Simulation summary

[TM] LiScPdSn (F-43m), neutral vacant Sc site (Va_Sc), vs. pure elements, 32 atoms/cell (remark: doubtful: it includes the strain energy of another functional's geometry): formation energy = 1.8 eV
[DFT-r2SCAN] BaPt (P6_3/mmc), (11-20) surface plane, 12.5 Å thick layer: work function φ = 2.5 eV